Calculated properties

According to r2SCAN+U, CoNa2Cl4 [Pnma] has a mean on-site interatomic force constant (IFC) for Na of 33 N/m, a mean on-site interatomic force constant (IFC) for Co of 154 N/m and a mean on-site interatomic force constant (IFC) for Cl of 65 N/m.